amorphous In-Ga-Zn-O (In:Ga:Zn = 3:1:2), In atom (bonded to 6 O; 2.72 Å from the defect) at two interstitial H from a split H2 (charge 0; as one H on metal and a hydroxyl; the metals nearest to either H are Zn at 1.6 Å, Zn at 1.9 Å, Ga at 2.3 Å, Zn at 2.5 Å and In at 2.7 Å) by r²SCAN (remark: such values missed their lab check, which had only other elements; a learned potential made the glass; includes a lasting rearrangement of the glass) -> C_Q(¹¹⁵In) 228 MHz, electric-field-gradient (EFG) asymmetry η 0.47
reaction Mo((CH3)3CN)2Cl2* → Mo(CH3C(CH2)(CH3)N)((CH3)3CN)Cl2* + H* on Mo(110) precovered with 9.1 CO per nm², cell cross-section 1.75 nm^2 by harmonic transition-state theory on rev-vdW-DF2 (remark: this method missed its lab check on clean surfaces' barriers; the surface itself rearranges; the layer rearranges into a higher form than its reference, and a lower one may exist; any barrier to entering the layer is left out; may be too fast, as any rise to the separated fragments isn't counted) -> log10 of the reactive uptake coefficient at 300 °C, excluding site blocking by the layer 0.0
TaN (#187), unsupported (0001) film with a thickness of 1.3 nm, made, 9-atomic-layer slab, Ta termination on both surfaces, ordered F overlayer adsorbed on the upper one at a coverage of 6.7 atoms/nm² by RPBE on rescaled r2SCAN geometries (remark: not checked against measurements) -> E_ads per F atom (vs. ½ F2, negative = exothermic, ZPE excluded) -4.50 eV
amorphous In-Zn mixed oxide with a molar In-to-Zn ratio of 1:5, O atom (bonded to 1 In and 3 Zn; 3.25 Å from the defect) at interstitial H (charge +1; as a hydroxyl; nearest metals In at 2.5 Å, Zn at 2.5 Å, Zn at 2.6 Å, Zn at 2.8 Å and Zn at 2.8 Å) by r²SCAN (remark: such values missed their lab check; a learned potential made the glass; includes a lasting rearrangement of the glass) -> ¹⁷O quadrupole coupling C_Q (eQV_zz/h) -3.41 MHz, electric-field-gradient (EFG) asymmetry η 0.35
diamond cubic Si, Se–Te complex (Se_Si–Te_Si), charge +1, spin 1/2, about C3v symmetry, nucleus: Si with 4 Si at 2.34 to 2.36 Å, 5.79 Å from the atom with the most spin, mean of 3 alike by DD-PBE0 on HSE06 geometries (remark: probably depends on the cell's size; sensitive to the k-mesh) -> atomic spin population (Voronoi partitioning) 0.005 electrons
a shorted capacitor of polar (Pca21) Hf0.5Zr0.5O2 (111) between Ru(0001) electrodes, 6 cation planes thick, ordered alloy, hcp Ru strained to fit the film, abrupt single-domain model, polarization counted from cubic fluorite, with Mo in place of the metal of the electrode's first plane at its top interface, polarized toward the top interface by RPBE on r2SCAN+rVV10 geometries (remark: the same calculation in HSE06 missed its lab check) -> electron barrier height for polarization directed away from the interface 1.57 eV, electron barrier height for polarization directed toward the interface 1.15 eV, Schottky barrier for holes ΦBp (P away from the contact) 2.56 eV, hole SBH at the interface on the head side of the polarization vector 2.98 eV
gas-phase reaction Cr(CO)5(PH3) → Cr(CO)4(PH3) + CO by a collision-limit estimate on CCSD(T)//PBE0-D3(BJ) (remark: not checked against measurements; the program warned about an electronic state) -> upper limit of log10 k∞ (k∞ in s⁻¹) at 200 °C -1.2, upper limit of log10 k∞ (k∞ in s⁻¹) at 300 °C 2.3, upper limit of log10 k∞ (k∞ in s⁻¹) at 400 °C 4.7
InP(110) surface without adsorbates, reaction AlMe3 → AlMe2* + Me* (dissociative adsorption), periodic surface cell, 1.47 nm² by r2SCAN+rVV10 (remark: not checked against measurements) -> adsorption energy of the reactant before it reacts (negative values mean binding) -1.45 eV, energy change on going from the separated reactants to the product -1.31 eV, E(product, best site found) − E(separated reactants) -1.42 eV
otherwise H-terminated 4H-SiC(0001) with bilayer steps, reaction B(CH3)3(g) → B(CH3)2* + CH3* (dissociative adsorption; B(CH3)2 goes to the C atom and CH3 to the Si atom) at an atom of a step's edge and the lower terrace's nearest (bare C and bare Si), periodic surface cell, 2.62 nm² by rev-vdW-DF2//r2SCAN+rVV10 (remark: not checked against measurements) -> adsorption energy of the reactant before it reacts (negative values mean binding) -0.35 eV, energy change on going from the separated reactants to the product -2.68 eV
reaction Cu(iPr-amd)* → Cu* + iPr-amd* on Al-terminated θ-CuAl2(001) precovered with 5.5 C2H5 per nm², 1.83 nm² cell, iPr-amd: N,N'-diisopropylacetamidinate by RPBE//rev-vdW-DF2 (remark: the surface itself rearranges; the layer rearranges into a higher form than its reference, and a lower one may exist) -> transition-state energy referenced to the vapour-phase reactant 1.99 eV, ΔΔE_TS (covered − clean, each vs. gas phase) 4.09 eV
amorphous In-Ga-Zn oxide (In:Ga:Zn = 4:1:1), In atom (neighbours O at 2.04, 2.09, 2.12, 2.16 and 2.37 Å; nearest metal In at 2.98 Å; 2.83 Å from the defect) at an O vacancy holding one H (charge 0; as H on metal; the missing O was bonded to 3 In; nearest metals In at 1.9 Å, In at 2.3 Å, In at 2.8 Å, In at 3.1 Å and Ga at 3.1 Å) by HSE06 on r2SCAN geometries (remark: a learned potential made the glass; the structure isn't a minimum in HSE06; this form is never the stable one in HSE06) -> Ns↑ − Ns↓ in the atom's PAW sphere 0.004 electrons, p-orbital spin population in the atom's PAW sphere 0.003 electrons, atomic d spin population ρd within the PAW radius 0.001 electrons
wurtzite GaN, substitutional Cd on the Ga site (Cd_Ga), q = -1 by PBEsol (partly with r2SCAN force constants) + T-matrix (remark: not checked against measurements; the defect's scattering is probably a little low; a charged defect's resonance can depend on the cell's size) -> first (lowest) phonon-scattering resonance frequency, from phase shifts, whether sharp or broad 3.1 THz
amorphous In-Ga-Zn-O (In:Ga:Zn = 1:4:1), O atom (bonded to 2 Ga and 1 Zn; 3.22 Å from the defect) at interstitial H (charge +1; as a hydroxyl; nearest metals Zn at 2.4 Å, Ga at 2.5 Å, Ga at 2.5 Å, In at 2.7 Å and In at 2.8 Å) by r²SCAN (remark: such values missed their lab check; a learned potential made the glass) -> ¹⁷O quadrupole coupling C_Q (eQV_zz/h) 5.55 MHz, electric-field-gradient (EFG) asymmetry η 0.24
missing arsenic atom near the interface of In0.5Al0.5As coherently grown on In0.5Ga0.5As(001), 0.7 Å into the In0.5Ga0.5As from interface 1, at a site bonded to 1 Al + 1 Ga + 2 In by HSE06 (remark: one site in one model; one charge is only metastable; this method missed its lab check) -> vertical trap level above EV of In0.5Ga0.5As, charge state +1 → 0 1.20 eV, energy gained by relaxing the defect in charge state 0 from the geometry of charge state +1 0.43 eV, vertical trap level above EV of In0.5Ga0.5As, charge state 0 → +1 0.37 eV, energy gained by relaxing the defect in charge state +1 from the geometry of charge state 0 0.41 eV, configuration coordinate displacement ΔQ for the +1/0 transition 5.8 amu^½ Å
rhenium diffusion in bulk body-centered cubic tungsten by PBEsol (remark: the same calculation in r2SCAN missed its lab check) -> sum of migration energy and any defect formation energy 4.94 eV
Ir(cod)Cp adsorbed on Ir(111) precovered with 7.4 O per nm², 1.61 nm² cell, cod: 1,5-cyclooctadiene by rev-vdW-DF2 -> d_min(C–Ir), adsorbate C to surface Ir 2.18 angstrom, maximum Ir–C bond distance in the adsorbate 2.33 angstrom, longest C–C bond in the adsorbed species 1.54 angstrom, carbon–hydrogen bond length in the adsorbate 1.17 angstrom
near-interface Ge vacancy in pseudomorphic Ge on Si(001), 2.2 Å deep on the Ge side of interface 1, 4 Ge bonds at the site by r²SCAN (remark: one site in one model; the same calculation in HSE06 missed its lab check) -> effective U for charge state -1 0.23 eV
one-third dissociated H2S monolayer on zinc-blende ZnS(110) (one molecule per surface Zn, fragments SH and H), band of the rock of SH2 bonded to Zn (mixed with the wag of SH2 bonded to Zn; the lower in wavenumber of 2 such; 2 modes per cell) at the reacting site before the step S-H* + HfCl4 → S-HfCl3* + HCl, supercell cross-section 1.2 nm² by PBEsol -> intensity-weighted average harmonic wavenumber 633 cm-1
BAs (F-43m), in shear on (111) along [1-10], other stresses relaxed by r²SCAN -> strain normal to the shear plane at 1.4% shear strain 0.0 %, strain normal to the shear plane at 3.5% shear strain 0.1 %, strain normal to the shear plane at 7% shear strain 0.2 %, strain normal to the shear plane at 10.5% shear strain 0.4 %, strain normal to the shear plane at 14% shear strain 0.7 %, strain normal to the shear plane at 17.5% shear strain 1.0 %
reaction CO* → C* + O* on Si-terminated HfSi(210) (axes b < c < a) by harmonic transition-state theory on r2SCAN+rVV10//rev-vdW-DF2 (remark: the same calculation in rev-vdW-DF2 missed its lab check on barriers; the surface itself rearranges) -> 200 °C forward rate constant, log10(k/s⁻¹) -4.7, 300 °C forward rate constant, log10(k/s⁻¹) -1.7, 400 °C forward rate constant, log10(k/s⁻¹) 0.5, log10 kb (s⁻¹ per site, unit coverages) at 300 °C -10.2, log₁₀ of the surface reaction probability per collision from the gas phase at 300 °C -5.2
bare monoclinic HfO2(001), Cl atom (bonded to Hf) of intact adsorbed HfCl4, coverage 0.95 per nm² by r2SCAN+rVV10 (remark: the surface is metastable, as it has a lower form; partly dissociated, with a bond stretched by over 18%; a bond of the surface opens) -> bond length d(Cl-Hf) 2.35 angstrom, vertical distance above the highest heavy atom of the adsorbate-free surface 3.7 angstrom
α-Ga2O3 (R-3c) with Zr on 6.25% of the Ga sites (2.6×10²¹ cm⁻³), periodic array of neutral dopants, at the undoped r2SCAN lattice, no spin-orbit coupling by HSE06 on r2SCAN geometries (remark: not checked against measurements) -> electron–dopant scattering potential (rms matrix element × cell volume) for states 0.86 Å⁻¹ apart and 1.91 eV from the band edge 20 eV Å³
interstitial O in amorphous InGaZnO4 of low density (5.24 g/cm³), at a site where it rests at charge 0 as a peroxide ion, with O bonded to Zn at 1.96 Å, Zn at 2.10 Å, In at 2.23 Å, and O bonded to Zn at 2.01 Å, In at 2.32 Å, Fermi level at the conduction band minimum, against ½O2 by HSE06 (relaxed in HSE06) (remark: a learned potential made the glass; not checked against measurements, and a related check on crystals missed; one site in one model; a lower form exists) -> formation energy of the defect in the -2 charge state -1.35 eV
antipolar orthorhombic (Pbca) ZrO2, clamped to the polar phase's (101) plane at +2% biaxial strain, in its own lowest orientation by HSE06 on r2SCAN+rVV10 geometries (remark: not checked against measurements) -> top of the occupied states relative to that of the polar orthorhombic Pca2_1 film, anion-aligned -0.12 eV, CBM relative to the polar Pca21 film's CBM, anion-aligned -0.26 eV
amorphous In-Zn mixed oxide with a molar In-to-Zn ratio of 2:1, O atom (bonded to 3 In and 1 Zn; to 2 In and 1 Zn without the defect; 3.54 Å from the defect) at interstitial H (charge +1; as a hydroxyl; nearest metals Zn at 2.3 Å, Zn at 2.4 Å, In at 2.7 Å, Zn at 2.9 Å and In at 2.9 Å) by LAK on r2SCAN geometries (remark: such values missed their lab check; a learned potential made the glass) -> ¹⁷O quadrupole coupling C_Q (eQV_zz/h) -1.07 MHz
A-La2O3, substitutional Fe on the La site (Fe_La) by r2SCAN with HSE06 band edges (remark: less sure for a partly filled d or f shell; r2SCAN misplaces the host's 4f levels; the host's gap may be too narrow; this method missed its lab check) -> acceptor ionization energy (0/−1) 3.33 eV, charge-state transition level (0/−1) under the CBM 1.96 eV, charge-state transition level (−1/−2) referenced to the VBM 4.24 eV, charge-state transition level (−1/−2) under the CBM 1.05 eV
aluminum-doped ZnTe (F-43m) with a dopant concentration of 5.6×10²⁰ atoms/cm³ (3.12% of the zinc replaced), periodically repeated neutral impurity, at the pure host's r2SCAN+rVV10 lattice constants, SOC not included by TASK on r2SCAN geometries (remark: not checked against measurements) -> CBM-referenced L-valley energy of the dopant-free host 0.259 eV, doping-induced shift of the L valley relative to the conduction band edge -0.011 eV
hydroxylated β-Ga2O3(010) surface with 5.8 terminal and 5.8 bridging OH groups per nm², C atom (in CHO2; bonded to H and 2 O) of reacted HCOOH (split into CHO2 (on Ga) and H (on O)), surface coverage 0.73 nm⁻² by HSE06 ΔSCF on r2SCAN+rVV10 geometries (remark: its lab check passed, but had no case like this; other products may be lower; less sure, as electrons probably drifted into a level that the hole pulls down) -> C 1s binding energy (referenced to the vacuum level of the adsorbate-free surface, calibrated to one measured line) 294.03 eV
fluorinated α-Al2O3(0001) with 15.3 F/nm², ligand transfer F* + SiBr4 → Br* + SiFBr3, which hands Br to a top Al atom (originally bonded to 3 O and 3 F), 1.37 nm^2 surface supercell by ωB97M-V//r2SCAN+rVV10 (remark: r2SCAN+rVV10 missed its lab check on barriers; a higher saddle may lie on the way; a surface atom is also pulled from its site) -> activation energy from the adsorbed state 3.16 eV, ΔETS (relative to the separated reactants) 2.77 eV, reverse activation energy from the adsorbed products 1.01 eV, overall activation energy with desorption included, taken as the largest climb from any state to a later one 3.16 eV
TiSi2 (#70), unsupported (010) film with a thickness of 1.24 nm, made, axes labelled so that a is shortest and c longest, 18-layer slab, both surfaces Si-terminated, cut plane 0.72 Å above the next Ti layer, 4.9 Cl atoms/nm² in an ordered overlayer on the upper surface, T = 300 K, transport along [100], atomic-sphere projection by r²SCAN -> G_layer/G_total (ballistic, layer 12 from the top, Si) 1.7 %, G_layer/G_total (ballistic, layer 13 from the top, Si) 1.5 %, G_layer/G_total (ballistic, layer 14 from the top, Ti) 13.9 %, G_layer/G_total (ballistic, layer 15 from the top, Si) 1.5 %, G_layer/G_total (ballistic, layer 16 from the top, Si) 1.8 %, G_layer/G_total (ballistic, layer 17 from the top, Ti) 19.3 %
HfZrO4 (#7), Sc–Si complex (Sc_Hf–Si_Hf), polar orthorhombic phase, Hf and Zr in alternate (001) planes, charge 0, spin 1/2, about C1 symmetry, nucleus: Si with 6 O at 1.76 to 1.88 Å, part of the defect, 1.76 Å from the atom with the most spin by HSE06 (remark: a lower, rearranged state exists) -> atomic spin population (Voronoi partitioning) -0.013 electrons, Ns↑ − Ns↓ in the atom's PAW sphere -0.004 electrons, p-orbital spin population in the atom's PAW sphere -0.008 electrons, Nd↑ − Nd↓ in the atom's PAW sphere -0.002 electrons
polar Pca2₁ Hf0.5Zr0.5O2 with cation-site Al and anion-site Cl fractions of 6.25% and 3.12% respectively, stress-free boundary conditions, one quasirandom Hf15Zr15Al2O62Cl2 simulation cell, whole-cell polarization switching that swaps polar and spacer layers by PBEsol (remark: the same calculation in r2SCAN+rVV10 missed its lab check; real films switch at far lower fields) -> forward-switching intrinsic Ec, from the steepest gradient of the energy–polarization path 9.7 MV/cm, homogeneous-switching coercive field from the path's steepest slope, backward 2.4 MV/cm